First-principles data

r2SCAN predicts that gallium interstitial migration in sinoite (Si$_2$N$_2$O) (path: the lowest for long-range travel along one line, charge +1) (remark: not checked against measurements) has an energy barrier to migration with the cell volume changed hydrostatically by -1.5% of 0.599 eV, an energy barrier to migration with the cell volume changed hydrostatically by +1.5% of 0.555 eV, a migration barrier E$_m$ (ε$_{biaxial}$ = -2%, (001) plane) of 0.662 eV, a migration barrier E$_m$ (ε$_{biaxial}$ = +2%, (001) plane) of 0.520 eV, a migration energy at -1% strain under uniaxial stress along [100] of 0.561 eV and a migration energy at +1% strain under uniaxial stress along [100] of 0.594 eV.
r2SCAN gives Al migration by the interstitial mechanism in cubic Y2O3 in Ia-3 (path: the lowest for long-range travel, charge +3) (remark: not checked against measurements) an energy barrier to migration with the cell volume changed hydrostatically by -1.5% of 1.849 eV, an energy barrier to migration with the cell volume changed hydrostatically by +1.5% of 1.983 eV, an E$_m$ at -2% biaxial (001) in-plane strain, most favourable orientation of 1.763 eV, an E$_m$ at +2% biaxial (001) in-plane strain, most favourable orientation of 1.866 eV, an activation energy for migration in the most favorable orientation, uniaxially stressed along [110] to -1% strain of 1.842 eV and an activation energy for migration in the most favorable orientation, uniaxially stressed along [110] to +1% strain of 1.888 eV.
RPBE gives Ti migration by the vacancy mechanism in hcp Co in P63/mmc (path: the lowest for long-range travel, on Co's site, paired with a vacancy of Co) (remark: a rival form or path lies close; this method missed its lab check) an energy barrier to migration with the cell volume changed hydrostatically by -1.5% of 1.016 eV, an energy barrier to migration with the cell volume changed hydrostatically by +1.5% of 0.932 eV, a migration barrier E$_m$ (ε$_{biaxial}$ = -2%, (001) plane) of 1.013 eV, a migration barrier E$_m$ (ε$_{biaxial}$ = +2%, (001) plane) of 0.917 eV, an activation energy for migration in the most favorable orientation, uniaxially stressed along [100] to -1% strain of 0.943 eV and an activation energy for migration in the most favorable orientation, uniaxially stressed along [100] to +1% strain of 0.938 eV.
PBEsol predicts that molybdenum vacancy hopping in Mo in Im$\bar{3}$m (path: a nearest-neighbour hop) (remark: this method missed its lab check) has an energy barrier to migration with the cell volume changed hydrostatically by -1.5% of 1.285 eV, an energy barrier to migration with the cell volume changed hydrostatically by +1.5% of 1.289 eV, an E$_m$ at -2% biaxial (110) in-plane strain, most favourable orientation of 1.167 eV, an E$_m$ at +2% biaxial (110) in-plane strain, most favourable orientation of 1.174 eV, an activation energy for migration in the most favorable orientation, uniaxially stressed along [100] to -1% strain of 1.280 eV and an activation energy for migration in the most favorable orientation, uniaxially stressed along [100] to +1% strain of 1.282 eV.
r2SCAN predicts that tin interstitial migration in diamond cubic Si (path: the lowest for long-range travel, charge +2) (remark: this method missed its lab check) has an energy barrier to migration with the cell volume changed hydrostatically by -1.5% of 1.309 eV, an energy barrier to migration with the cell volume changed hydrostatically by +1.5% of 1.341 eV, an E$_m$ at -2% biaxial (001) in-plane strain, most favourable orientation of 1.309 eV, an E$_m$ at +2% biaxial (001) in-plane strain, most favourable orientation of 1.342 eV, an activation energy for migration in the most favorable orientation, uniaxially stressed along [110] to -1% strain of 1.303 eV and an activation energy for migration in the most favorable orientation, uniaxially stressed along [110] to +1% strain of 1.293 eV.
r2SCAN predicts that vacancy-assisted diffusion of substitutional fluorine on oxygen sites in wurtzite ZnO (path: the lowest for long-range travel within one plane, charge +1) (remark: a rival form or path lies close; not checked against measurements) has an energy barrier to migration with the cell volume changed hydrostatically by -1.5% of 2.541 eV, an energy barrier to migration with the cell volume changed hydrostatically by +1.5% of 2.198 eV, a migration barrier E$_m$ (ε$_{biaxial}$ = +2%, (001) plane) of 2.157 eV, an activation energy for migration in the most favorable orientation, uniaxially stressed along [100] to -1% strain of 2.378 eV and an activation energy for migration in the most favorable orientation, uniaxially stressed along [100] to +1% strain of 2.338 eV.
r2SCAN predicts that vacancy-assisted diffusion of substitutional nitrogen on oxygen sites in monoclinic ZrO$_2$ (path: the lowest for long-range travel within one plane, charge +1) (remark: a rival form or path lies close; not checked against measurements) has an energy barrier to migration with the cell volume changed hydrostatically by -1.5% of 2.047 eV, an energy barrier to migration with the cell volume changed hydrostatically by +1.5% of 2.147 eV, a migration barrier E$_m$ (ε$_{biaxial}$ = -2%, (001) plane) of 2.174 eV, a migration barrier E$_m$ (ε$_{biaxial}$ = +2%, (001) plane) of 1.996 eV, a migration energy at -1% strain under uniaxial stress along [100] of 2.099 eV and a migration energy at +1% strain under uniaxial stress along [100] of 2.110 eV.
PBEsol predicts that carbon interstitial migration in MnP-type NiSi in Pnma (path: the lowest for long-range travel along one line) (remark: a rival form or path lies close; not checked against measurements) has an energy barrier to migration with the cell volume changed hydrostatically by -1.5% of 0.945 eV, an energy barrier to migration with the cell volume changed hydrostatically by +1.5% of 0.891 eV, a migration barrier E$_m$ (ε$_{biaxial}$ = -2%, (001) plane) of 1.145 eV, a migration energy at -1% strain under uniaxial stress along [100] of 1.022 eV and a migration energy at +1% strain under uniaxial stress along [100] of 0.837 eV.
r2SCAN gives sodium interstitial migration in rhombohedral perovskite LaAlO$_3$ (path: the lowest for long-range travel, charge +1) (remark: rough, as the host's stress is far from linear; not checked against measurements) an energy barrier to migration with the cell volume changed hydrostatically by -1.5% of 1.259 eV, an energy barrier to migration with the cell volume changed hydrostatically by +1.5% of 1.168 eV and a migration barrier E$_m$ (ε$_{biaxial}$ = +2%, (001) plane) of 0.829 eV.
r2SCAN gives sulfur interstitial migration in c-In$_2$O$_3$ (path: the lowest for long-range travel, charge +2) (remark: a rival form or path lies close; not checked against measurements) an energy barrier to migration with the cell volume changed hydrostatically by -1.5% of 1.445 eV, an energy barrier to migration with the cell volume changed hydrostatically by +1.5% of 1.459 eV, an E$_m$ at -2% biaxial (001) in-plane strain, most favourable orientation of 1.415 eV, an E$_m$ at +2% biaxial (001) in-plane strain, most favourable orientation of 1.573 eV, an activation energy for migration in the most favorable orientation, uniaxially stressed along [110] to -1% strain of 1.449 eV and an activation energy for migration in the most favorable orientation, uniaxially stressed along [110] to +1% strain of 1.395 eV.
PBEsol gives carbon interstitial migration in rock-salt ZrN in Fm$\bar{3}$m (path: the lowest for long-range travel) (remark: not checked against measurements) an energy barrier to migration with the cell volume changed hydrostatically by -1.5% of 2.175 eV, an energy barrier to migration with the cell volume changed hydrostatically by +1.5% of 2.152 eV, a migration barrier E$_m$ (ε$_{biaxial}$ = -2%, (001) plane) of 2.198 eV, a migration barrier E$_m$ (ε$_{biaxial}$ = +2%, (001) plane) of 2.139 eV, a migration energy at -1% strain under uniaxial stress along [100] of 2.171 eV and a migration energy at +1% strain under uniaxial stress along [100] of 2.161 eV.
PBEsol predicts that Ti migration by the vacancy mechanism in Rh in Fm-3m (path: the lowest for long-range travel, on Rh's site, paired with a vacancy of Rh) (remark: a rival form or path lies close; this method missed its lab check) has an energy barrier to migration with the cell volume changed hydrostatically by -1.5% of 2.015 eV, an energy barrier to migration with the cell volume changed hydrostatically by +1.5% of 1.881 eV, an E$_m$ at -2% biaxial (111) in-plane strain, most favourable orientation of 1.996 eV, an E$_m$ at +2% biaxial (111) in-plane strain, most favourable orientation of 1.742 eV, an activation energy for migration in the most favorable orientation, uniaxially stressed along [100] to -1% strain of 1.916 eV and an activation energy for migration in the most favorable orientation, uniaxially stressed along [100] to +1% strain of 1.842 eV.
r2SCAN gives hydrogen interstitial migration in fluorite CaF$_2$ (path: the lowest for long-range travel, charge +1) (remark: not checked against measurements) an energy barrier to migration with the cell volume changed hydrostatically by -1.5% of 0.510 eV, an energy barrier to migration with the cell volume changed hydrostatically by +1.5% of 0.504 eV, an E$_m$ at -2% biaxial (001) in-plane strain, most favourable orientation of 0.515 eV, an E$_m$ at +2% biaxial (001) in-plane strain, most favourable orientation of 0.555 eV, an activation energy for migration in the most favorable orientation, uniaxially stressed along [110] to -1% strain of 0.522 eV and an activation energy for migration in the most favorable orientation, uniaxially stressed along [110] to +1% strain of 0.535 eV.
r2SCAN gives Cl migration by the vacancy mechanism in HfSiO4 in I41/amd (path: the lowest for long-range travel, on O's site, paired with a vacancy of O, charge +3) (remark: a rival form or path lies close; not checked against measurements) an energy barrier to migration with the cell volume changed hydrostatically by -1.5% of 3.321 eV, an energy barrier to migration with the cell volume changed hydrostatically by +1.5% of 3.191 eV, a migration barrier E$_m$ (ε$_{biaxial}$ = -2%, (001) plane) of 3.255 eV, a migration barrier E$_m$ (ε$_{biaxial}$ = +2%, (001) plane) of 3.184 eV, an activation energy for migration in the most favorable orientation, uniaxially stressed along [100] to -1% strain of 3.137 eV and an activation energy for migration in the most favorable orientation, uniaxially stressed along [100] to +1% strain of 3.120 eV.
r2SCAN predicts that chlorine interstitial migration in wurtzite AlN in P6$_3$mc (path: the lowest for long-range travel, charge +1) (remark: a rival form or path lies close; not checked against measurements) has an energy barrier to migration with the cell volume changed hydrostatically by -1.5% of 1.543 eV, an energy barrier to migration with the cell volume changed hydrostatically by +1.5% of 1.477 eV, a migration barrier E$_m$ (ε$_{biaxial}$ = -2%, (001) plane) of 2.037 eV, an activation energy for migration in the most favorable orientation, uniaxially stressed along [100] to -1% strain of 1.579 eV and an activation energy for migration in the most favorable orientation, uniaxially stressed along [100] to +1% strain of 1.410 eV.
r2SCAN gives magnesium interstitial migration in alpha-quartz SiO$_2$ in P3$_2$21 (path: the lowest for long-range travel along one line, charge +2) (remark: not checked against measurements) an energy barrier to migration with the cell volume changed hydrostatically by -1.5% of 0.109 eV, an energy barrier to migration with the cell volume changed hydrostatically by +1.5% of 0.103 eV, a migration barrier E$_m$ (ε$_{biaxial}$ = -2%, (001) plane) of 0.081 eV, a migration barrier E$_m$ (ε$_{biaxial}$ = +2%, (001) plane) of 0.129 eV, an activation energy for migration in the most favorable orientation, uniaxially stressed along [100] to -1% strain of 0.127 eV and an activation energy for migration in the most favorable orientation, uniaxially stressed along [100] to +1% strain of 0.107 eV.
r2SCAN gives calcium interstitial migration in 4H-SiC (path: the lowest for long-range travel within one plane, charge +2) (remark: a rival form or path lies close; not checked against measurements) an energy barrier to migration with the cell volume changed hydrostatically by -1.5% of 2.876 eV, an energy barrier to migration with the cell volume changed hydrostatically by +1.5% of 2.667 eV, a migration barrier E$_m$ (ε$_{biaxial}$ = -2%, (001) plane) of 2.698 eV, a migration barrier E$_m$ (ε$_{biaxial}$ = +2%, (001) plane) of 2.843 eV, an activation energy for migration in the most favorable orientation, uniaxially stressed along [100] to -1% strain of 2.752 eV and an activation energy for migration in the most favorable orientation, uniaxially stressed along [100] to +1% strain of 2.782 eV.
r2SCAN gives Ti migration by the interstitial mechanism in beta-Ga2O3 in C2/m (path: the lowest for long-range travel along one line, charge +4) (remark: a rival form or path lies close; not checked against measurements) an energy barrier to migration with the cell volume changed hydrostatically by -1.5% of 0.855 eV, an energy barrier to migration with the cell volume changed hydrostatically by +1.5% of 0.777 eV, a migration barrier E$_m$ (ε$_{biaxial}$ = -2%, (001) plane) of 1.288 eV, a migration barrier E$_m$ (ε$_{biaxial}$ = +2%, (001) plane) of 0.402 eV, a migration energy at -1% strain under uniaxial stress along [100] of 0.762 eV and a migration energy at +1% strain under uniaxial stress along [100] of 0.870 eV.
r2SCAN gives nickel interstitial migration in A-La$_2$O$_3$ (path: the lowest for long-range travel within one plane, charge 0) (remark: a rival form or path lies close; not checked against measurements) an energy barrier to migration with the cell volume changed hydrostatically by -1.5% of 0.649 eV, an energy barrier to migration with the cell volume changed hydrostatically by +1.5% of 0.729 eV, a migration barrier E$_m$ (ε$_{biaxial}$ = -2%, (001) plane) of 0.363 eV, a migration barrier E$_m$ (ε$_{biaxial}$ = +2%, (001) plane) of 0.975 eV, an activation energy for migration in the most favorable orientation, uniaxially stressed along [100] to -1% strain of 0.657 eV and an activation energy for migration in the most favorable orientation, uniaxially stressed along [100] to +1% strain of 0.748 eV.
r2SCAN predicts that zinc interstitial migration in cubic BN (path: the lowest for long-range travel, charge +2) (remark: a rival form or path lies close; not checked against measurements) has an energy barrier to migration with the cell volume changed hydrostatically by -1.5% of 1.530 eV, an energy barrier to migration with the cell volume changed hydrostatically by +1.5% of 1.417 eV, an E$_m$ at -2% biaxial (001) in-plane strain, most favourable orientation of 1.676 eV, an E$_m$ at +2% biaxial (001) in-plane strain, most favourable orientation of 1.365 eV, an activation energy for migration in the most favorable orientation, uniaxially stressed along [110] to -1% strain of 1.468 eV and an activation energy for migration in the most favorable orientation, uniaxially stressed along [110] to +1% strain of 1.332 eV.
r2SCAN predicts that vacancy-assisted diffusion of substitutional beryllium on aluminum sites in alpha-Al$_2$O$_3$ in R$\bar{3}$c (path: the lowest for long-range travel within one plane, charge -4) (remark: the pair may not be bound; a rival form or path lies close; not checked against measurements) has an energy barrier to migration with the cell volume changed hydrostatically by -1.5% of 2.235 eV, an energy barrier to migration with the cell volume changed hydrostatically by +1.5% of 1.971 eV, a migration barrier E$_m$ (ε$_{biaxial}$ = -2%, (001) plane) of 2.187 eV, a migration barrier E$_m$ (ε$_{biaxial}$ = +2%, (001) plane) of 1.924 eV, an activation energy for migration in the most favorable orientation, uniaxially stressed along [100] to -1% strain of 2.093 eV and an activation energy for migration in the most favorable orientation, uniaxially stressed along [100] to +1% strain of 2.071 eV.
r2SCAN predicts that Ag migration by the interstitial mechanism in HfO2 in Pca21 (path: the lowest for long-range travel along one line, charge +1) (remark: a rival form or path lies close; not checked against measurements) has an energy barrier to migration with the cell volume changed hydrostatically by -1.5% of 1.305 eV, an energy barrier to migration with the cell volume changed hydrostatically by +1.5% of 1.180 eV, a migration barrier E$_m$ (ε$_{biaxial}$ = +2%, (001) plane) of 1.018 eV, a migration energy at -1% strain under uniaxial stress along [100] of 1.342 eV and a migration energy at +1% strain under uniaxial stress along [100] of 1.148 eV.
PBEsol gives vacancy-assisted diffusion of substitutional tungsten on ruthenium sites in hcp Ru in P6$_3$/mmc (path: the lowest for long-range travel) (remark: a rival form or path lies close; this method missed its lab check) an energy barrier to migration with the cell volume changed hydrostatically by -1.5% of 2.537 eV, an energy barrier to migration with the cell volume changed hydrostatically by +1.5% of 2.358 eV, a migration barrier E$_m$ (ε$_{biaxial}$ = -2%, (001) plane) of 2.566 eV, a migration barrier E$_m$ (ε$_{biaxial}$ = +2%, (001) plane) of 2.278 eV, an activation energy for migration in the most favorable orientation, uniaxially stressed along [100] to -1% strain of 2.413 eV and an activation energy for migration in the most favorable orientation, uniaxially stressed along [100] to +1% strain of 2.385 eV.
r2SCAN predicts that vacancy-assisted diffusion of substitutional indium on gallium sites in wurtzite GaN (path: the lowest for long-range travel within one plane, charge -3) (remark: a rival form or path lies close; not checked against measurements) has an energy barrier to migration with the cell volume changed hydrostatically by -1.5% of 2.049 eV, an energy barrier to migration with the cell volume changed hydrostatically by +1.5% of 2.148 eV, a migration barrier E$_m$ (ε$_{biaxial}$ = -2%, (001) plane) of 1.966 eV, a migration barrier E$_m$ (ε$_{biaxial}$ = +2%, (001) plane) of 2.214 eV, an activation energy for migration in the most favorable orientation, uniaxially stressed along [100] to -1% strain of 1.973 eV and an activation energy for migration in the most favorable orientation, uniaxially stressed along [100] to +1% strain of 2.063 eV.